Calculated properties

Compound; Symmetry; Case; Method; Result
ordered In0.4Al0.6As; Imm2, No. 44; gap: own, wavelength: 1550, thickness: 500; DFT (r2SCAN); "calculated absorption onset offset E_onset − Eg 0.14 eV; calculated Kane energy parameter of the lowest vertical band-to-band transition 4.92 eV; refractive index at 1550 nm 3.01; Δn(1550 nm) 0.020"
Co1 K1 Ni2 O6; C2/m, No. 12; -; r2SCAN+U; "shear modulus 41 GPa; tensile modulus 104 GPa"
Si4 Ta1 W1(211) surface; P4/mmm, No. 123; -; r2SCAN+rVV10; surface energy per unit area 2.73 J/m²
2H-LiTaS2; P63/mmc; temperature: 300; Boltzmann equation in the hybrid HSE06; "average lattice thermal conductivity at 300 K (HSE06) 13.2 W m⁻¹ K⁻¹; smallest principal value of the HSE06 BTE lattice thermal conductivity tensor at 300 K 2.26 W m⁻¹ K⁻¹; lattice thermal conductivity anisotropy ratio κ_max/κ_min at 300 K (BTE, HSE06) 8.27; average fractional linewidth Γ/ω at T = 300 K from the HSE06 phonon BTE 1.50 %; κC/(κP + κC) at 300 K (phonon BTE, HSE06) 1.00 %"
Cu1 Mg1 O8 S2; P2_1/c, No. 14; -; r2SCAN+U; "mass density 3.36 g/cm³; energy relative to competing phases -11 meV per atom"
Th4N4S3; Amm2; temperature: 300; Boltzmann equation in PET-MAD, on a structure that the potential relaxed and DFT didn't; "average phonon thermal conductivity at 300 K from Boltzmann transport with an ML potential 7.21 W m⁻¹ K⁻¹; κph at 300 K along the most thermally conductive direction, from the BTE using a machine learning potential (MLP) 10.44 W m⁻¹ K⁻¹; lowest directional lattice thermal conductivity at 300 K from the Boltzmann transport equation with a machine-learning interatomic potential 3.00 W m⁻¹ K⁻¹; κL anisotropy (max/min) at 300 K from the phonon BTE with an ML potential 3.49; average isotopically pure lattice thermal conductivity at 300 K (BTE, machine-learning potential) 7.23 W m⁻¹ K⁻¹; avg. phonon linewidth/frequency (300 K, BTE, ML potential) 1.21 %"
Hf1 Mg2 N6 Zr3; C2/m, No. 12; -; DFT (r2SCAN); formation energy per atom -1.72 eV atom⁻¹
Re2 Ta2 Ti1(110) surface; I4/mmm, No. 139; -; DFT-PBEsol; surface energy per unit area 3.12 J/m²